- K8I3BrCl4 in R-3m: r2SCAN+rVV10 volume per atom 35.4 Å³ per atom
- Mg-Cu compound Mg4Cu3 in #191: r2SCAN volume per atom 16.4 Å³ per atom
- lithium strontium lead oxide Li2SrPbO4 in #121: r2SCAN volume per atom 13.2 Å³ per atom
- Y-Ru-Cu compound Y8RuCu2 in #12: r2SCAN volume per atom 25.8 Å³ per atom